Calculated properties

When the (100) surface of Mg3Zn2O5 [C2/m] (17.3 Å film) is calculated with MACE-MPA-0 (machine-learned potential), the surface energy is 2.19 J m⁻².
We ran PBEsol on the BaAg2S2 (11-20) surface [P-3m1, #164] (film thickness 8.8 Å) (remark: doubtful: it includes the strain energy of another functional's geometry) and found that its surface energy is 0.46 J m⁻².